Computed values

NaLaCo4P4 [P4/mmm, tetragonal] | DFT (r2SCAN) | ΔHf -0.76 eV atom⁻¹
Fe6SiP2 [P-62m] | DFT (r2SCAN) | ΔHf -0.24 eV atom⁻¹
Rb2GaTa3O10 [Cm, monoclinic] | DFT (r2SCAN) | ΔHf -2.77 eV atom⁻¹
SrNiPt3B [P6/mmm, hexagonal] | DFT (r2SCAN) | ΔHf -0.62 eV atom⁻¹
YMn2H6 [F-43m, cubic] | DFT (r2SCAN) | ΔHf -0.38 eV atom⁻¹
TlLu(SO4)2 [P-3m1, trigonal] | DFT (r2SCAN) | ΔHf -2.03 eV atom⁻¹
LaScN2 [P63/mmc, hexagonal] | hybrid DFT (HSE06) | ΔHf -1.56 eV atom⁻¹
LuVO3 perovskite | DFT (PBE) | ΔHf -2.87 eV atom⁻¹
Rb2(OH)2·H2O [Imm2] | r2SCAN+rVV10 | ΔHf -1.35 eV atom⁻¹
CrMo3F12 [R-3, rhombohedral] | DFT (PBE) | ΔHf -2.33 eV atom⁻¹
SrZn2Ga2 [I4/mmm, tetragonal] | DFT (r2SCAN) | ΔHf -0.42 eV atom⁻¹
Au2Ga3 [P63/mmc, hexagonal] | DFT (r2SCAN) | ΔHf -0.22 eV atom⁻¹
YRhP [P-62m] | DFT (r2SCAN) | ΔHf -1.33 eV atom⁻¹
mottramite (lead copper vanadate hydroxide) | DFT (r2SCAN) | ΔHf -1.71 eV atom⁻¹
Ba2BeO3 [Cmc21] | DFT (r2SCAN) | ΔHf -2.75 eV atom⁻¹
Sc2Ta3C5 [C2/m] | DFT (PBE) | ΔHf -0.70 eV atom⁻¹